{"compound": "amorphous multicomponent oxide with In, Ga and Zn cations in a mole ratio of 4:1:1", "system": "O atom (neighbours Ga at 1.89 Å (which has 4 O), Zn at 2.08 Å (4 O), In at 2.14 Å (6 O), In at 2.40 Å (6 O)), defect-free, melt-quenched sample 3, broadened by 1 eV, energy scale aligned to the experimental peak of ZnO", "method": "LAK with a full core hole on r²SCAN geometries", "remark": "such values missed their lab check; a learned potential made the glass", "O K-edge onset energy (σ = 0.25 Mb) [eV]": 532.37, "spectral centroid Ec of the oxygen K-edge absorption in the range 528 to 548 eV [eV]": 538.11, "O K-edge XANES peak energy (peak 1 of 2) [eV]": 534.4, "O K-edge NEXAFS peak energy (2nd peak out of 2) [eV]": 540.6}
{"compound": "amorphous multicomponent oxide with In, Ga and Zn cations in a mole ratio of 5:1:3", "system": "O atom (neighbours In at 2.12 Å (which has 6 O), In at 2.15 Å (5 O), In at 2.27 Å (6 O), In at 2.29 Å (6 O)), defect-free, melt-quenched sample 4, broadened by 1 eV, energy scale aligned to the experimental peak of ZnO", "method": "r²SCAN with a full core hole", "remark": "such values missed their lab check; a learned potential made the glass", "O K-edge onset energy (σ = 0.25 Mb) [eV]": 531.24, "spectral centroid Ec of the oxygen K-edge absorption in the range 528 to 548 eV [eV]": 538.50, "O K-edge XANES peak energy (peak 1 of 2) [eV]": 533.3, "O K-edge NEXAFS peak energy (2nd peak out of 2) [eV]": 538.3}
{"compound": "amorphous InGaZnO4", "system": "O atom (of a hydroxyl; neighbours Zn at 1.99 Å (which has 5 O), Ga at 2.01 Å (5 O), Zn at 2.25 Å (4 O); H at 0.989 Å; 0.99 Å from the defect) at interstitial H (charge +1; as a hydroxyl; nearest metals Ga at 2.5 Å, Zn at 2.5 Å, Zn at 2.7 Å, Ga at 2.7 Å and Ga at 2.8 Å), 1 eV broadening, energy scale calibrated to ZnO's measured peak", "method": "r²SCAN with a full core hole", "remark": "such values missed their lab check; a learned potential made the glass; includes a lasting rearrangement of the glass", "O K-edge onset energy (σ = 0.25 Mb) [eV]": 533.72, "spectral centroid Ec of the oxygen K-edge absorption in the range 528 to 548 eV [eV]": 539.69, "O K-edge XANES peak energy (peak 1 of 2) [eV]": 536.6, "O K-edge NEXAFS peak energy (2nd peak out of 2) [eV]": 538.9}
{"compound": "amorphous In-Zn oxide (In:Zn = 1:1)", "system": "O atom (neighbours Zn at 1.94 Å (which has 3 O), Zn at 2.03 Å (4 O), Zn at 2.04 Å (4 O), In at 2.10 Å (5 O); 1.7 Å from the defect) at an O vacancy (charge +2; the missing O was bonded to 1 In and 3 Zn; nearest metals Zn at 2.0 Å, Zn at 2.2 Å, Zn at 2.5 Å, In at 2.6 Å and Zn at 3.4 Å), 1 eV broadening, energy scale calibrated to ZnO's measured peak", "method": "r²SCAN with half a core hole", "remark": "such values missed their lab check; a learned potential made the glass", "O K-edge onset energy (σ = 0.25 Mb) [eV]": 531.89, "spectral centroid Ec of the oxygen K-edge absorption in the range 528 to 548 eV [eV]": 538.68, "O K-edge XANES peak energy (peak 1 of 3) [eV]": 534.4, "O K-edge NEXAFS peak energy (2nd peak out of 3) [eV]": 536.0, "energy of the 3rd of 3 absorption maxima at the oxygen K edge [eV]": 538.8}
{"compound": "amorphous In-Ga-Zn oxide (In:Ga:Zn = 1:2:1)", "system": "O atom (of a hydroxyl; neighbours Ga at 1.92 Å (which has 4 O), Ga at 1.99 Å (5 O); H at 0.981 Å; 0.98 Å from the defect) at interstitial H (charge +1; as a hydroxyl; nearest metals Ga at 2.4 Å, Ga at 2.4 Å, Ga at 2.7 Å, Ga at 2.8 Å and Ga at 3.2 Å), 1 eV broadening, energy scale calibrated to ZnO's measured peak", "method": "r²SCAN with half a core hole", "remark": "such values missed their lab check; a learned potential made the glass; includes a lasting rearrangement of the glass", "O K-edge onset energy (σ = 0.25 Mb) [eV]": 534.32, "spectral centroid Ec of the oxygen K-edge absorption in the range 528 to 548 eV [eV]": 540.58, "O K-edge XANES peak energy (peak 1 of 2) [eV]": 537.3, "O K-edge NEXAFS peak energy (2nd peak out of 2) [eV]": 540.0}
{"compound": "amorphous multicomponent oxide with In, Ga and Zn cations in a mole ratio of 1:1:2", "system": "O atom (neighbours Zn at 1.94 Å (which has 4 O), Zn at 2.10 Å (5 O), In at 2.18 Å (5 O), In at 2.30 Å (6 O)), defect-free, melt-quenched sample 3, broadened by 1 eV, energy scale aligned to the experimental peak of ZnO", "method": "r²SCAN with half a core hole", "remark": "such values missed their lab check; a learned potential made the glass", "O K-edge onset energy (σ = 0.25 Mb) [eV]": 531.27, "spectral centroid Ec of the oxygen K-edge absorption in the range 528 to 548 eV [eV]": 538.19, "O K-edge XANES peak energy (peak 1 of 2) [eV]": 533.0, "O K-edge NEXAFS peak energy (2nd peak out of 2) [eV]": 538.1}
{"compound": "amorphous multicomponent oxide with In, Ga and Zn cations in a mole ratio of 3:1:1", "system": "O atom (of a hydroxyl; neighbours In at 2.14 Å (which has 4 O), In at 2.25 Å (6 O), In at 2.40 Å (6 O); H at 0.990 Å; 0.99 Å from the defect) at interstitial H (charge +1; as a hydroxyl; nearest metals In at 2.6 Å, In at 2.7 Å, In at 2.8 Å, Ga at 2.8 Å and In at 3.0 Å), convolved with a 1 eV broadening function, energies calibrated on the observed peak of ZnO", "method": "LAK with a full core hole on r²SCAN geometries", "remark": "such values missed their lab check; a learned potential made the glass", "O K-edge onset energy (σ = 0.25 Mb) [eV]": 533.32, "spectral centroid Ec of the oxygen K-edge absorption in the range 528 to 548 eV [eV]": 539.10, "O K-edge XANES peak energy (peak 1 of 2) [eV]": 535.1, "O K-edge NEXAFS peak energy (2nd peak out of 2) [eV]": 538.6}
{"compound": "amorphous multicomponent oxide with In, Ga and Zn cations in a mole ratio of 1:3:6", "system": "O atom (neighbours Ga at 1.86 Å (which has 4 O), Zn at 1.95 Å (4 O), In at 2.15 Å (5 O)), defect-free, melt-quenched sample 1, broadened by 1 eV, energy scale aligned to the experimental peak of ZnO", "method": "r²SCAN with a full core hole", "remark": "such values missed their lab check; a learned potential made the glass", "O K-edge onset energy (σ = 0.25 Mb) [eV]": 531.62, "spectral centroid Ec of the oxygen K-edge absorption in the range 528 to 548 eV [eV]": 538.60, "O K-edge XANES peak energy (peak 1 of 3) [eV]": 533.6, "O K-edge NEXAFS peak energy (2nd peak out of 3) [eV]": 537.2, "energy of the 3rd of 3 absorption maxima at the oxygen K edge [eV]": 543.8}
{"compound": "amorphous multicomponent oxide with In, Ga and Zn cations in a mole ratio of 2:2:1", "system": "O atom (neighbours Ga at 1.85 Å (which has 4 O), Ga at 1.87 Å (5 O), Ga at 2.07 Å (5 O)), defect-free, melt-quenched sample 3, broadened by 1 eV, energy scale aligned to the experimental peak of ZnO", "method": "r²SCAN with half a core hole", "remark": "such values missed their lab check; a learned potential made the glass", "O K-edge onset energy (σ = 0.25 Mb) [eV]": 532.57, "spectral centroid Ec of the oxygen K-edge absorption in the range 528 to 548 eV [eV]": 538.98, "O K-edge XANES peak energy (peak 1 of 4) [eV]": 535.2, "O K-edge NEXAFS peak energy (2nd peak out of 4) [eV]": 538.2, "energy of the 3rd of 4 absorption maxima at the oxygen K edge [eV]": 540.1, "energy position of peak 4 of 4 in the O K-edge X-ray absorption near-edge structure [eV]": 545.4}
{"compound": "amorphous Ga2O3", "system": "O atom (neighbours Ga at 1.83 Å (which has 4 O), Ga at 1.87 Å (5 O), Ga at 2.19 Å (5 O)), defect-free, melt-quenched sample 3, broadened by 1 eV, energy scale aligned to the experimental peak of ZnO", "method": "r²SCAN with a full core hole", "remark": "such values missed their lab check; a learned potential made the glass", "O K-edge onset energy (σ = 0.25 Mb) [eV]": 532.04, "spectral centroid Ec of the oxygen K-edge absorption in the range 528 to 548 eV [eV]": 538.86, "O K-edge XANES peak energy (peak 1 of 6) [eV]": 534.9, "O K-edge NEXAFS peak energy (2nd peak out of 6) [eV]": 537.3, "energy of the 3rd of 6 absorption maxima at the oxygen K edge [eV]": 540.1, "energy position of peak 4 of 6 in the O K-edge X-ray absorption near-edge structure [eV]": 542.6}
{"compound": "In-Zn-O in the amorphous phase (In:Zn at. ratio 1:3)", "system": "O atom (neighbours Zn at 1.96 Å (which has 4 O), Zn at 1.99 Å (4 O), Zn at 2.06 Å (5 O), In at 2.12 Å (5 O)), defect-free, melt-quenched sample 2, broadened by 1 eV, energy scale aligned to the experimental peak of ZnO", "method": "r²SCAN with a full core hole", "remark": "such values missed their lab check; a learned potential made the glass", "O K-edge onset energy (σ = 0.25 Mb) [eV]": 531.66, "spectral centroid Ec of the oxygen K-edge absorption in the range 528 to 548 eV [eV]": 538.59, "O K-edge XANES peak energy (peak 1 of 2) [eV]": 535.2, "O K-edge NEXAFS peak energy (2nd peak out of 2) [eV]": 540.3}
{"compound": "amorphous multicomponent oxide with In, Ga and Zn cations in a mole ratio of 4:2:3", "system": "random O atom, undefected", "method": "r²SCAN with half a core hole", "remark": "such values missed their lab check; a learned potential made the glass", "onset energy of oxygen K-shell absorption (0.25 Mb crossing, 1 eV spectral broadening, calibrated with the measured ZnO peak, average of the 3 atoms with bonds to 3 In and 1 Zn) [eV]": 531.35, "onset energy of oxygen K-shell absorption (0.25 Mb crossing, 1 eV spectral broadening, calibrated with the measured ZnO peak, average of the 4 atoms with bonds to 1 In and 2 Ga) [eV]": 532.38, "mean O K-edge NEXAFS onset of the 6 sites having 1 In, 1 Ga and 1 Zn as bonded neighbours (threshold of 0.25 Mb, spectra broadened by 1 eV and calibrated to the experimental peak of ZnO) [eV]": 531.73, "32-site mean of the normalised first moment M1/M0 of the O K-edge XAS (528–548 eV integration window, 1 eV broadening, calibrated against the measured ZnO peak) [eV]": 538.77, "lowest O K-edge XAS centroid among 32 sites (528–548 eV window, 1 eV broadening, aligned to the experimental peak of ZnO) [eV]": 538.33, "highest of 32 site-resolved oxygen K-edge absorption centroids (taken from 528 to 548 eV, spectra broadened by 1 eV and calibrated to the experimental ZnO peak) [eV]": 539.45}
{"compound": "amorphous multicomponent oxide with In, Ga and Zn cations in a mole ratio of 1:3:2", "system": "O atom (neighbours Ga at 1.85 Å (which has 4 O), Zn at 1.90 Å (4 O), Ga at 2.09 Å (5 O); 3.48 Å from the defect) at an O vacancy (charge +2; the missing O was bonded to 3 Ga; nearest metals Ga at 1.7 Å, Ga at 1.9 Å, Zn at 3.1 Å, Zn at 3.3 Å and Ga at 3.4 Å), convolved with a 1 eV broadening function, energies calibrated on the observed peak of ZnO", "method": "LAK with a full core hole on r²SCAN geometries", "remark": "such values missed their lab check; a learned potential made the glass; includes a lasting rearrangement of the glass", "O K-edge onset energy (σ = 0.25 Mb) [eV]": 531.92, "spectral centroid Ec of the oxygen K-edge absorption in the range 528 to 548 eV [eV]": 538.62, "O K-edge XANES peak energy (peak 1 of 4) [eV]": 533.8, "O K-edge NEXAFS peak energy (2nd peak out of 4) [eV]": 535.9, "energy of the 3rd of 4 absorption maxima at the oxygen K edge [eV]": 537.3, "energy position of peak 4 of 4 in the O K-edge X-ray absorption near-edge structure [eV]": 542.8}
{"compound": "amorphous In-Ga-Zn oxide (In:Ga:Zn = 5:1:6)", "system": "O atom (neighbours Zn at 2.12 Å (which has 4 O), In at 2.13 Å (5 O), In at 2.16 Å (5 O), Zn at 2.17 Å (5 O); 2.27 Å from the defect) at an O vacancy (charge +2; the missing O was bonded to 1 In and 3 Zn; nearest metals Zn at 2.0 Å, In at 2.3 Å, Zn at 2.4 Å, Zn at 2.5 Å and In at 3.6 Å), 1 eV broadening, energy scale calibrated to ZnO's measured peak", "method": "r²SCAN with half a core hole", "remark": "such values missed their lab check; a learned potential made the glass", "O K-edge onset energy (σ = 0.25 Mb) [eV]": 530.98, "spectral centroid Ec of the oxygen K-edge absorption in the range 528 to 548 eV [eV]": 538.19, "O K-edge XANES peak energy (peak 1 of 5) [eV]": 533.0, "O K-edge NEXAFS peak energy (2nd peak out of 5) [eV]": 537.0, "energy of the 3rd of 5 absorption maxima at the oxygen K edge [eV]": 539.2, "energy position of peak 4 of 5 in the O K-edge X-ray absorption near-edge structure [eV]": 543.2}
{"compound": "In-Ga-O in the amorphous phase (In:Ga at. ratio 3:1)", "system": "O atom (neighbours Ga at 1.85 Å (which has 4 O), In at 2.11 Å (6 O), In at 2.20 Å (6 O)), defect-free, melt-quenched sample 3, broadened by 1 eV, energy scale aligned to the experimental peak of ZnO", "method": "r²SCAN with a full core hole", "remark": "such values missed their lab check; a learned potential made the glass", "O K-edge onset energy (σ = 0.25 Mb) [eV]": 531.66, "spectral centroid Ec of the oxygen K-edge absorption in the range 528 to 548 eV [eV]": 538.31, "O K-edge XANES peak energy (peak 1 of 3) [eV]": 533.5, "O K-edge NEXAFS peak energy (2nd peak out of 3) [eV]": 535.6, "energy of the 3rd of 3 absorption maxima at the oxygen K edge [eV]": 539.4}
{"compound": "amorphous In-Ga-Zn oxide (In:Ga:Zn = 1:1:4)", "system": "O atom (neighbours Ga at 1.85 Å (which has 4 O), Zn at 2.01 Å (4 O), Zn at 2.01 Å (5 O), Zn at 2.03 Å (4 O)), defect-free, quenched sample 4, 1 eV broadening, energy scale calibrated to ZnO's measured peak", "method": "r²SCAN with half a core hole", "remark": "such values missed their lab check; a learned potential made the glass", "O K-edge onset energy (σ = 0.25 Mb) [eV]": 532.61, "spectral centroid Ec of the oxygen K-edge absorption in the range 528 to 548 eV [eV]": 539.02, "O K-edge XANES peak energy (peak 1 of 2) [eV]": 535.0, "O K-edge NEXAFS peak energy (2nd peak out of 2) [eV]": 537.4}